Relaxed structures from a DFT study of Au on Si's site next to interstitial Fe in Si (Fd-3m)

They can include metastable forms and reference structures, such as a clean host or a free molecule. Learned potentials proposed many of the starting structures, and made any amorphous part.

A periodic cell (AuFeSi255, charge -1, net moment 2 μB), relaxed in r2SCAN:
257
Lattice="-10.8885 10.8885 10.8885 10.8885 -10.8885 10.8885 10.8885 10.8885 -10.8885" pbc="T T T"
Si 10.914 8.154 -8.148
Fe 10.827 10.83 -8.004
Si 9.528 6.807 -6.807
Si 8.164 8.165 -5.451
Si 10.882 10.878 -5.521
Si 13.633 8.104 -5.356
Si 8.105 13.63 -5.357
Si 4.09 4.09 -4.086
Si 6.805 6.806 -4.087
Si 9.535 9.536 -4.117
Si 12.238 6.766 -4.041
Si 6.764 12.238 -4.041
Si 10.889 2.719 -2.721
Si 16.33 2.721 -2.722
Si 8.171 5.448 -2.726
Si 13.611 5.419 -2.698
Si 5.447 8.172 -2.725
Si 10.883 8.175 -2.728
Si 2.718 10.889 -2.72
Si 8.174 10.883 -2.728
Si 5.418 13.612 -2.697
Si 2.721 16.333 -2.721
Si 4.108 1.402 -1.376
Si 9.526 1.361 -1.361
Si 1.402 4.107 -1.377
Si 6.811 4.091 -1.368
Si 4.09 6.811 -1.368
Si 9.528 6.813 -1.365
Si 14.97 6.805 -1.358
Si 1.361 9.526 -1.36
Si 6.812 9.528 -1.365
Si 1.359 14.971 -1.361
Si 6.803 14.971 -1.358
Si 12.248 4.068 -1.344
Si 4.067 12.249 -1.344
Si 10.886 0 0.001
Si 16.331 0.002 -0.002
Si 21.746 -0.015 0.019
Si 2.748 2.748 -0.04
Si 8.164 2.725 -0.002
Si 13.611 2.714 0.011
Si 10.886 5.447 -0.001
Si 5.464 5.463 -0.003
Si 2.724 8.164 -0.001
Si 8.173 8.174 0.003
Si 0 10.887 0.002
Si 5.446 10.887 -0.001
Si 2.713 13.612 0.012
Si 0.002 16.334 0
Si 17.697 1.371 1.346
Si 4.096 4.094 1.321
Si 1.368 17.703 1.348
Si 9.525 -1.359 1.364
Au 1.423 1.416 1.376
Si 6.801 1.361 1.356
Si 12.246 1.359 1.366
Si 9.524 4.087 1.36
Si 14.972 4.083 1.366
Si 1.36 6.8 1.355
Si 6.817 6.817 1.36
Si 12.248 6.808 1.36
Si -1.36 9.525 1.364
Si 4.086 9.524 1.36
Si 9.532 9.533 1.362
Si 1.358 12.247 1.367
Si 6.807 12.249 1.36
Si 4.082 14.975 1.365
Si 16.325 -2.722 2.723
Si 2.755 -0.093 2.717
Si 8.163 0.004 2.721
Si 13.61 0 2.72
Si 19.033 0.025 2.737
Si -0.101 2.746 2.708
Si 5.424 2.718 2.705
Si 10.885 2.726 2.723
Si 16.337 2.721 2.723
Si 2.718 5.422 2.703
Si 8.162 5.443 2.725
Si 13.609 5.447 2.723
Si 0.004 8.162 2.721
Si 5.443 8.162 2.725
Si 10.887 8.168 2.725
Si 2.725 10.886 2.722
Si 8.166 10.888 2.725
Si -0.001 13.611 2.72
Si 5.446 13.61 2.723
Si -2.722 16.327 2.723
Si 2.719 16.34 2.723
Si 1.329 4.062 4.047
Si 4.088 -4.085 4.088
Si 14.967 -4.081 4.082
Si 1.486 -1.462 4.097
Si 6.808 -1.364 4.083
Si 12.247 -1.357 4.076
Si 17.691 -1.361 4.082
Si 4.072 1.328 4.055
Si 9.523 1.365 4.083
Si 14.971 1.362 4.081
Si -1.465 1.481 4.092
Si -4.085 4.087 4.088
Si 6.793 4.073 4.072
Si 12.247 4.086 4.085
Si -1.364 6.806 4.082
Si 4.072 6.792 4.072
Si 9.525 6.805 4.086
Si 1.364 9.523 4.083
Si 6.804 9.525 4.086
Si -1.358 12.248 4.075
Si 4.084 12.248 4.084
Si -4.081 14.968 4.082
Si 1.361 14.973 4.08
Si 10.889 -5.444 5.447
Si 8.169 -2.722 5.443
Si 13.606 -2.712 5.436
Si 5.445 0.003 5.438
Si 10.886 0.002 5.44
Si 16.326 -0.001 5.445
Si 2.715 2.713 5.398
Si 8.16 2.725 5.444
Si 13.609 2.722 5.443
Si 0.003 5.438 5.432
Si 5.44 5.44 5.436
Si 10.887 5.448 5.45
Si 16.327 5.447 5.446
Si -2.722 8.168 5.443
Si 2.724 8.159 5.443
Si -5.445 10.889 5.448
Si 0.001 10.886 5.44
Si 5.445 10.888 5.448
Si -2.713 13.607 5.435
Si 2.721 13.611 5.442
Si -0.002 16.328 5.444
Si 5.447 16.327 5.446
Si 8.169 8.17 5.452
Si 9.534 -6.809 6.814
Si 6.808 -4.083 6.805
Si 12.251 -4.068 6.792
Si 4.099 -1.357 6.82
Si 9.528 -1.359 6.805
Si 14.968 -1.36 6.804
Si 1.351 1.352 6.752
Si 6.806 1.356 6.806
Si 12.248 1.361 6.804
Si -1.358 4.097 6.818
Si 4.07 4.071 6.781
Si 9.523 4.085 6.807
Si 14.967 4.084 6.807
Si -4.085 6.808 6.805
Si 1.355 6.802 6.802
Si 6.802 6.803 6.802
Si 12.244 6.812 6.816
Si -6.81 9.536 6.815
Si -1.36 9.528 6.804
Si 4.084 9.523 6.806
Si 9.531 9.532 6.818
Si 1.359 12.249 6.802
Si 6.807 12.245 6.813
Si -4.067 12.251 6.792
Si -1.36 14.969 6.804
Si 4.082 14.968 6.806
Si 13.614 -5.419 8.143
Si 2.709 0.005 8.147
Si 0.004 2.709 8.148
Si -5.418 13.614 8.143
Si 10.905 -8.153 8.182
Si 8.168 -5.443 8.166
Si 5.452 -2.724 8.176
Si 10.887 -2.72 8.165
Si 8.168 0 8.168
Si 5.438 2.722 8.154
Si 10.887 2.722 8.165
Si 2.722 5.437 8.153
Si -2.724 5.452 8.174
Si 8.165 5.451 8.17
Si -5.444 8.169 8.167
Si 0 8.165 8.165
Si 5.45 8.166 8.17
Si 10.897 8.184 8.187
Si -8.154 10.908 8.184
Si -2.72 10.887 8.164
Si 2.72 10.887 8.164
Si 8.178 10.897 8.182
Si 9.544 -9.515 9.549
Si 6.8 -6.801 9.524
Si 9.531 -4.084 9.529
Si 1.359 -1.356 9.519
Si 6.811 -1.362 9.534
Si -1.358 1.36 9.52
Si 4.074 1.362 9.515
Si 9.529 1.36 9.529
Si 1.362 4.074 9.515
Si 6.799 4.081 9.521
Si -6.804 6.805 9.526
Si -1.362 6.811 9.533
Si 4.08 6.8 9.521
Si 9.529 6.814 9.536
Si -4.084 9.532 9.529
Si 1.359 9.528 9.527
Si 6.812 9.529 9.536
Si 4.08 12.248 9.526
Si -9.518 9.555 9.557
Si 8.166 -8.147 10.884
Si 10.895 -5.451 10.876
Si 5.442 -5.441 10.892
Si 2.718 -2.718 10.885
Si 8.168 -2.725 10.893
Si 0.001 0.002 10.886
Si 5.437 0.002 10.881
Si -2.719 2.719 10.885
Si 2.716 2.716 10.885
Si 8.163 2.723 10.885
Si -5.442 5.444 10.892
Si 0.001 5.437 10.881
Si 5.427 5.428 10.886
Si 8.131 8.131 10.908
Si -8.149 8.174 10.887
Si -2.725 8.168 10.893
Si 2.721 8.163 10.884
Si -5.45 10.896 10.878
Si 9.497 -6.767 12.248
Si 4.073 -1.352 12.248
Si 1.359 1.359 12.249
Si 6.8 1.361 12.245
Si -1.352 4.072 12.248
Si 4.072 4.073 12.25
Si 9.527 4.084 12.245
Si 1.36 6.801 12.244
Si 4.082 9.528 12.245
Si 9.512 9.519 12.22
Si 6.785 -4.066 12.256
Si -4.065 6.785 12.256
Si 6.776 6.777 12.261
Si -6.765 9.5 12.254
Si 8.144 -5.421 13.608
Si 5.428 -2.708 13.611
Si 2.717 0.003 13.614
Si 8.163 -0.001 13.607
Si 0.003 2.717 13.614
Si 5.442 2.72 13.61
Si -2.708 5.428 13.611
Si 2.719 5.442 13.61
Si -5.419 8.144 13.609
Si -0.001 8.164 13.607
Si 4.076 -4.077 14.976
Si 1.358 -1.36 14.977
Si 6.801 -1.359 14.972
Si -1.36 1.359 14.977
Si 4.082 1.362 14.975
Si -4.078 4.077 14.975
Si 1.361 4.082 14.975
Si -1.359 6.801 14.972
Si 2.719 -2.717 16.342
Si 0.003 0.003 16.342
Si -2.718 2.72 16.341
Si 2.724 2.724 16.338
Si 5.445 5.445 16.326
Si 1.364 1.365 17.704

A periodic cell (AuFeSi255, charge -1, net moment 2 μB), relaxed in HSE06:
257
Lattice="-10.8781 10.8781 10.8781 10.8781 -10.8781 10.8781 10.8781 10.8781 -10.8781" pbc="T T T"
Si 10.907 8.142 -8.142
Fe 10.829 10.831 -8.019
Si 10.878 10.874 -5.507
Si 8.158 8.159 -5.447
Si 13.63 8.084 -5.344
Si 8.086 13.626 -5.346
Si 4.087 4.087 -4.082
Si 6.8 6.801 -4.084
Si 9.527 9.528 -4.112
Si 12.227 6.755 -4.034
Si 6.754 12.227 -4.035
Si 10.879 2.716 -2.719
Si 16.316 2.718 -2.72
Si 8.164 5.443 -2.724
Si 13.599 5.411 -2.693
Si 5.442 8.165 -2.724
Si 10.874 8.167 -2.726
Si 8.167 10.874 -2.726
Si 5.411 13.6 -2.693
Si 2.718 16.319 -2.719
Si 4.108 1.403 -1.378
Si 9.516 1.36 -1.36
Si 1.402 4.107 -1.379
Si 6.805 4.088 -1.367
Si 4.087 6.805 -1.367
Si 9.519 6.807 -1.364
Si 1.36 9.517 -1.359
Si 6.807 9.519 -1.364
Si 12.236 4.063 -1.342
Si 4.062 12.237 -1.342
Si 2.752 2.752 -0.051
Si 5.432 0.008 -0.009
Si 10.876 0.001 0
Si 16.316 0.002 -0.002
Si 8.156 2.723 -0.002
Si 13.599 2.711 0.011
Si 10.876 5.442 -0.002
Si 5.461 5.461 -0.003
Si 2.722 8.156 -0.002
Si 8.168 8.168 0.003
Si 0.001 10.877 0.001
Si 5.442 10.877 -0.002
Si 2.71 13.6 0.011
Si 0.002 16.318 -0.001
Si 17.678 1.373 1.343
Si 4.093 4.092 1.316
Si 1.371 17.683 1.345
Si 9.516 -1.357 1.362
Au 1.432 1.427 1.372
Si 6.794 1.36 1.354
Si 12.235 1.358 1.364
Si 9.515 4.083 1.358
Si 14.958 4.081 1.363
Si 1.36 6.794 1.354
Si 6.813 6.813 1.358
Si 12.236 6.802 1.359
Si -1.358 9.516 1.362
Si 4.083 9.515 1.358
Si 9.524 9.525 1.36
Si 1.358 12.236 1.364
Si 6.801 12.237 1.358
Si 4.08 14.96 1.363
Si 16.309 -2.719 2.719
Si 2.758 -0.098 2.712
Si 8.155 0.004 2.718
Si 13.597 0.001 2.716
Si 19.011 0.028 2.733
Si 5.417 2.716 2.701
Si 10.875 2.724 2.719
Si 16.32 2.721 2.721
Si -0.105 2.753 2.704
Si 2.716 5.417 2.699
Si 8.154 5.439 2.722
Si 13.596 5.443 2.72
Si 0.004 8.155 2.718
Si 5.438 8.154 2.721
Si 10.877 8.16 2.722
Si 2.723 10.875 2.719
Si 8.159 10.878 2.722
Si 0 13.598 2.716
Si 5.442 13.597 2.72
Si -2.719 16.311 2.72
Si 2.719 16.323 2.72
Si 4.069 1.323 4.049
Si 1.325 4.061 4.042
Si 14.953 -4.077 4.078
Si 1.498 -1.469 4.11
Si 6.803 -1.363 4.079
Si 12.235 -1.354 4.071
Si 17.673 -1.36 4.078
Si 9.514 1.364 4.078
Si 14.956 1.362 4.076
Si -1.47 1.492 4.103
Si -4.086 4.089 4.084
Si 6.785 4.068 4.067
Si 12.236 4.083 4.08
Si -1.363 6.801 4.078
Si 4.068 6.785 4.067
Si 9.516 6.799 4.081
Si 1.363 9.514 4.078
Si 6.798 9.516 4.081
Si -1.355 12.236 4.07
Si 4.081 12.236 4.079
Si -4.077 14.954 4.078
Si 1.361 14.958 4.075
Si -1.359 17.677 4.077
Si 10.879 -5.438 5.441
Si 8.162 -2.719 5.438
Si 13.593 -2.708 5.428
Si 5.442 0.004 5.433
Si 10.876 0.003 5.435
Si 16.31 0 5.439
Si 2.712 2.71 5.389
Si 8.152 2.723 5.437
Si 13.596 2.72 5.437
Si 0.004 5.436 5.427
Si 5.435 5.435 5.43
Si 10.877 5.443 5.443
Si -2.719 8.161 5.437
Si 2.722 8.151 5.436
Si 8.162 8.162 5.446
Si -5.439 10.88 5.442
Si 0.002 10.876 5.434
Si 5.44 10.878 5.441
Si -2.708 13.594 5.428
Si 2.719 13.597 5.436
Si -0.001 16.312 5.438
Si 9.526 -6.802 6.807
Si 6.803 -4.08 6.798
Si 12.239 -4.061 6.782
Si 4.098 -1.356 6.813
Si 9.52 -1.358 6.798
Si 14.953 -1.358 6.797
Si 1.355 1.356 6.752
Si 6.801 1.355 6.799
Si 12.236 1.36 6.797
Si -1.357 4.097 6.812
Si 4.066 4.066 6.772
Si 9.515 4.081 6.798
Si 14.952 4.081 6.8
Si -4.081 6.803 6.798
Si 1.354 6.798 6.796
Si 6.796 6.796 6.794
Si 12.233 6.804 6.806
Si -6.804 9.527 6.808
Si -1.359 9.52 6.798
Si 4.08 9.514 6.797
Si 9.522 9.523 6.81
Si -4.061 12.24 6.782
Si 1.359 12.237 6.796
Si 6.8 12.234 6.804
Si -1.358 14.955 6.796
Si 4.079 14.953 6.799
Si 13.6 -5.41 8.132
Si 2.709 0.005 8.14
Si 0.004 2.709 8.141
Si 5.433 2.72 8.144
Si 2.72 5.433 8.144
Si -5.41 13.601 8.132
Si 10.897 -8.143 8.173
Si 8.161 -5.437 8.158
Si 5.449 -2.721 8.168
Si 10.877 -2.717 8.156
Si 8.161 0.001 8.16
Si 13.594 0.001 8.16
Si 10.876 2.72 8.157
Si -2.722 5.449 8.167
Si 8.158 5.444 8.159
Si -5.438 8.162 8.159
Si 0 8.159 8.158
Si 5.443 8.158 8.159
Si 10.888 8.175 8.175
Si -8.145 10.899 8.175
Si -2.718 10.877 8.156
Si 2.718 10.876 8.155
Si 8.17 10.889 8.171
Si 9.534 -9.504 9.536
Si 6.794 -6.795 9.514
Si 4.078 -4.08 9.521
Si 9.524 -4.08 9.52
Si 1.359 -1.355 9.51
Si 6.806 -1.36 9.525
Si -1.356 1.36 9.51
Si 4.072 1.361 9.506
Si 9.521 1.359 9.519
Si -4.081 4.079 9.521
Si 1.361 4.073 9.506
Si 6.793 4.077 9.511
Si 12.236 4.079 9.517
Si -6.797 6.798 9.516
Si -1.36 6.806 9.524
Si 4.076 6.793 9.511
Si 9.521 6.805 9.523
Si -9.507 9.543 9.543
Si -4.081 9.524 9.521
Si 1.358 9.52 9.518
Si 6.804 9.522 9.523
Si 4.076 12.237 9.516
Si 8.161 -8.138 10.874
Si 5.437 -5.435 10.881
Si 10.885 -5.446 10.867
Si 2.716 -2.715 10.874
Si 8.161 -2.721 10.882
Si 0.002 0.003 10.875
Si 5.433 0.002 10.87
Si -2.717 2.717 10.874
Si 2.714 2.714 10.873
Si 8.155 2.72 10.873
Si -5.437 5.44 10.881
Si 0.002 5.433 10.87
Si 5.422 5.422 10.874
Si 8.117 8.117 10.888
Si -8.14 8.167 10.877
Si -2.722 8.161 10.882
Si 2.719 8.156 10.873
Si 10.851 10.864 10.884
Si 9.482 -6.754 12.239
Si 6.776 -4.058 12.243
Si 4.068 -1.348 12.235
Si 1.358 1.359 12.237
Si 6.795 1.36 12.233
Si -1.349 4.068 12.235
Si 4.069 4.069 12.237
Si 9.518 4.079 12.233
Si -4.057 6.776 12.243
Si 1.359 6.795 12.233
Si 6.769 6.77 12.248
Si -6.754 9.485 12.245
Si 4.077 9.519 12.232
Si 9.494 9.501 12.197
Si 8.132 -5.41 13.595
Si 5.421 -2.703 13.598
Si 2.714 0.005 13.6
Si 8.156 0 13.593
Si 0.004 2.714 13.6
Si 5.437 2.717 13.597
Si -2.703 5.422 13.597
Si 2.716 5.437 13.596
Si -5.408 8.133 13.596
Si -0.001 8.157 13.593
Si 4.071 -4.071 14.961
Si 1.357 -1.358 14.962
Si 6.795 -1.357 14.957
Si -1.358 1.357 14.962
Si 4.078 1.361 14.96
Si -4.071 4.071 14.96
Si 1.36 4.078 14.96
Si -6.788 6.792 14.962
Si -1.357 6.795 14.957
Si 5.431 -5.433 16.318
Si 2.716 -2.713 16.325
Si 0.004 0.004 16.325
Si -2.714 2.716 16.325
Si 2.722 2.722 16.322
Si -5.433 5.431 16.319
Si 5.44 5.441 16.31
Si 1.363 1.364 17.686

A periodic cell (AuFeSi255, charge -1, net moment 4 μB), relaxed in HSE06:
257
Lattice="-10.8781 10.8781 10.8781 10.8781 -10.8781 10.8781 10.8781 10.8781 -10.8781" pbc="T T T"
Si 9.516 9.517 -9.516
Si 8.157 10.879 -8.157
Si 9.519 6.798 -6.798
Si 12.219 9.508 -6.774
Si 5.438 5.442 -5.439
Si 10.88 5.44 -5.438
Si 13.588 8.148 -5.423
Si 8.159 8.16 -5.438
Si 5.44 10.875 -5.441
Si 10.867 10.882 -5.427
Si 4.081 4.081 -4.076
Si 9.519 4.082 -4.081
Si 6.799 6.8 -4.078
Si 12.226 6.801 -4.066
Si 9.51 9.521 -4.069
Si 6.794 12.234 -4.081
Si 4.084 14.942 -4.085
Si 5.442 2.724 -2.721
Si 10.88 2.721 -2.721
Si 2.736 5.441 -2.702
Si 8.159 5.44 -2.718
Si 13.599 5.437 -2.723
Si 5.441 8.161 -2.718
Si 10.87 8.159 -2.71
Si 2.72 10.877 -2.718
Si 8.156 10.885 -2.711
Si 5.448 13.595 -2.714
Si 4.02 17.601 -1.453
Si 9.526 1.359 -1.359
Si 14.96 1.365 -1.363
Si 20.394 1.358 -1.358
Si 1.363 4.079 -1.356
Si 6.802 4.079 -1.357
Si 12.241 4.081 -1.361
Si 9.513 6.799 -1.353
Si 6.796 9.523 -1.355
Si 4.077 12.239 -1.359
Si 4.09 6.801 -1.349
Si 6.769 14.98 -1.345
Si 5.443 0.018 0.011
Si 10.897 0.012 0.007
Si 16.315 0 0.001
Si 21.751 0 0.001
Si 2.723 2.72 0.002
Si 8.163 2.718 -0.001
Si 13.608 2.729 0.001
Si -0.001 5.441 0
Si 5.445 5.439 0.006
Si 10.879 5.438 0
Si 2.72 8.161 0
Si 8.157 8.162 0.004
Si 5.44 10.885 0.005
Si 2.71 13.581 0.011
Si 0 16.319 0.001
Si 5.416 16.334 0.012
Si 2.707 19.042 -0.005
Si 4.07 14.961 1.336
Si 14.954 -1.36 1.358
Si 4.019 -1.265 1.436
Si 1.329 1.388 1.356
Si 6.816 1.357 1.373
Si 12.253 1.372 1.355
Si 17.676 1.36 1.36
Si 4.082 4.079 1.363
Si 9.521 4.078 1.36
Si 14.965 4.086 1.359
Si 1.361 6.799 1.359
Si 6.8 6.801 1.361
Si 12.239 6.799 1.36
Si 4.079 9.522 1.36
Si 9.518 9.523 1.361
Si 1.348 12.225 1.358
Si 6.8 12.25 1.362
Si -1.359 14.957 1.361
Si 1.37 17.669 1.368
Si 16.314 -2.72 2.719
Si 8.163 -0.025 2.716
Si 13.593 -0.004 2.72
Si -0.019 2.738 2.724
Si 5.44 2.715 2.72
Si 10.877 2.713 2.718
Si 16.317 2.72 2.721
Si -2.724 5.444 2.723
Si 2.719 5.439 2.721
Si 8.154 5.436 2.715
Si 13.598 5.438 2.72
Si 0.001 8.159 2.72
Si 5.442 8.162 2.717
Si 10.878 8.159 2.718
Si -2.719 10.877 2.719
Si 2.721 10.882 2.722
Si 8.16 10.885 2.72
Si 0.002 13.597 2.719
Si 5.449 13.622 2.718
Si 2.732 16.313 2.724
Si 0 19.036 2.718
Si 2.643 0.058 2.766
Si 4.07 -4.055 4.076
Si 14.954 -4.08 4.079
Si 6.769 -1.374 4.056
Si 12.228 -1.371 4.07
Si 17.675 -1.363 4.077
Si 9.514 1.348 4.074
Si -1.366 1.363 4.084
Si 4.084 1.366 4.095
Si 14.956 1.354 4.076
Si -4.08 4.078 4.083
Si 1.357 4.083 4.083
Si 6.798 4.076 4.081
Si 12.235 4.076 4.076
Si -1.358 6.799 4.081
Si 4.087 6.8 4.073
Si 9.507 6.8 4.069
Si -4.076 9.516 4.08
Si 1.363 9.52 4.078
Si 6.799 9.524 4.078
Si -1.359 12.239 4.077
Si 4.088 12.251 4.069
Si 1.362 14.96 4.077
Si 8.155 -2.733 5.411
Si 13.595 -2.719 5.44
Si 5.448 -0.005 5.442
Si 10.876 -0.008 5.436
Si -2.721 2.723 5.447
Si 2.716 2.724 5.446
Si 8.157 2.712 5.436
Si 13.594 2.712 5.435
Si -5.439 5.439 5.443
Si -0.001 5.441 5.446
Si 5.439 5.438 5.439
Si 10.859 5.435 5.421
Si -2.715 8.16 5.441
Si 2.73 8.158 5.43
Si 8.155 8.16 5.438
Si -5.436 10.88 5.435
Si 0.002 10.88 5.438
Si 5.439 10.884 5.437
Si 10.88 10.873 5.44
Si -2.718 13.615 5.422
Si 2.724 13.601 5.436
Si 10.912 -5.438 5.472
Si 8.157 13.566 5.471
Si 6.8 -4.081 6.787
Si 12.262 -4.083 6.823
Si 4.077 -1.36 6.798
Si 9.506 -1.371 6.783
Si 14.956 -1.361 6.797
Si 1.356 1.362 6.806
Si 6.794 1.362 6.803
Si 12.235 1.353 6.797
Si -1.365 4.085 6.811
Si 4.078 4.083 6.805
Si 9.513 4.075 6.795
Si -4.062 6.786 6.802
Si 1.375 6.803 6.787
Si 6.798 6.799 6.799
Si 12.207 6.803 6.771
Si -6.796 9.522 6.8
Si -1.352 9.518 6.8
Si 4.082 9.522 6.794
Si 9.516 9.517 6.801
Si 1.364 12.24 6.797
Si 6.802 12.215 6.821
Si -4.081 12.265 6.772
Si 4.088 14.968 6.786
Si 13.521 5.393 8.101
Si -5.435 8.147 8.141
Si 0.018 8.152 8.147
Si -2.717 10.921 8.116
Si 10.88 -8.16 8.163
Si 8.159 -5.44 8.152
Si 5.44 -2.724 8.152
Si 10.875 -2.72 8.153
Si 2.72 -0.001 8.16
Si 8.156 -0.008 8.152
Si -0.003 2.723 8.167
Si 5.44 2.722 8.162
Si 10.867 2.708 8.155
Si -2.715 5.443 8.184
Si 2.715 5.439 8.162
Si 8.157 5.437 8.158
Si 5.436 8.158 8.158
Si 10.873 8.158 8.159
Si -8.157 10.882 8.155
Si 2.722 10.879 8.158
Si 8.156 10.862 8.175
Si 5.439 13.6 8.153
Si 6.799 -6.797 9.513
Si 4.079 -4.079 9.514
Si 9.518 -4.081 9.514
Si 1.355 -1.357 9.521
Si 6.796 -1.364 9.514
Si 12.233 -1.362 9.515
Si 9.51 1.349 9.516
Si -1.372 1.375 9.53
Si 4.078 1.361 9.52
Si 1.35 4.088 9.53
Si 6.797 4.081 9.522
Si 12.219 4.055 9.529
Si -1.349 6.828 9.514
Si 4.076 6.801 9.519
Si 9.516 6.797 9.52
Si -4.014 9.539 9.498
Si 1.362 9.521 9.516
Si 6.796 9.508 9.529
Si -6.796 12.237 9.515
Si 8.155 -8.157 10.877
Si 5.442 -5.436 10.875
Si 2.72 -2.72 10.876
Si 8.157 -2.723 10.875
Si -0.003 0.006 10.879
Si 5.441 -0.002 10.876
Si 10.87 -0.009 10.878
Si -2.723 2.748 10.892
Si 2.717 2.719 10.878
Si 8.159 2.719 10.877
Si -0.019 5.441 10.888
Si 5.436 5.44 10.879
Fe -5.555 8.091 10.946
Si -2.688 8.174 10.863
Si 2.714 8.157 10.88
Si 8.156 8.153 10.884
Si 9.507 -6.788 12.237
Si 6.8 -4.08 12.236
Si 4.09 -1.371 12.236
Si 9.513 -1.367 12.237
Si 1.384 1.336 12.241
Si 6.799 1.359 12.237
Si 4.076 4.08 12.238
Si 1.352 6.798 12.239
Si 6.795 6.798 12.239
Si -1.349 9.524 12.209
Si -1.327 4.051 12.277
Au -3.946 6.718 12.319
Si 5.445 -2.725 13.598
Si 2.736 -0.017 13.596
Si 0.034 2.686 13.597
Si 5.438 2.72 13.595
Si 2.715 5.439 13.598
Si 8.158 5.443 13.594
Si -5.462 8.147 13.58
Si -0.019 8.149 13.596
Si -2.638 5.361 13.675
Si 6.796 4.088 14.949
Si 4.082 -4.083 14.958
Si 1.363 -1.363 14.958
Si -1.354 1.358 14.963
Si 4.081 1.357 14.956
Si -4.04 4.052 14.985
Si 1.363 4.074 14.963
Si -1.327 6.76 14.986
Si 2.723 -2.721 16.317
Si 2.726 2.72 16.317
Si -5.429 5.441 16.292
Si 1.36 1.362 17.675
Si -1.354 4.074 17.679
Si 1.36 -1.353 20.39
